Simulation summary

Task: estimate the PET-OMat-S (machine-learned potential) result for MgPtPd2 [P4/mmm] (-1% biaxial strain in the (001) plane).
Answer: mean atomic volume 15 Å³ per atom